Task: estimate the r²SCAN result for BeCu2SiTe4 in I-42m (remark: without LO-TO splitting).
Answer: ω_max(Γ) 460 cm-1

Q: What does r2SCAN+D3(BJ) give for AgNCO in Cmcm, No. 63 (biaxially strained by +2% in the (100) plane, cell otherwise fixed) (remark: without LO-TO splitting)?
A: The ω_max(Γ) is 2174 cm-1.

Task: estimate the PBEsol result for In7N2P4As in R3m, No. 160 (ε_[11-20] = -2.25%, uniaxial) (remark: without LO-TO splitting).
Answer: ω_max(Γ) 503 cm-1

Q: What does PET-OMAD-S (machine-learned potential) give for TaHfWMo in F-43m, No. 216 (remark: without LO-TO splitting)?
A: The ω_max(Γ) is 197 cm-1.